Task: estimate the r²SCAN+D3(BJ) result for Zn2InN (P63/mmc).
Answer: DOS near E_F (about ±0.2 eV) 0.351 states/eV per atom

Q: What does BLYP give for InAl2NAs2 (Cm)?
A: The DOS near E_F (about ±0.2 eV) is 0.058 states/eV per atom.

Task: estimate the BEEF-vdW result for TiIr3 (Pm-3m) (keeping the TiNi3 lattice).
Answer: DOS near E_F (about ±0.2 eV) 0.508 states/eV per atom and avg. Fermi velocity v_F 6.155 10⁵ m/s

Task: estimate the SCAN+rVV10 result for anti-ThCr2Si2-type Gd2BiO2 ((001) biaxial strain, ε = +1%).
Answer: DOS near E_F (about ±0.2 eV) 0.123 states/eV per atom, spin polarisation in the vicinity of the Fermi level -2.34 % and highest spin magnetic moment among all atomic sites 6.840 μB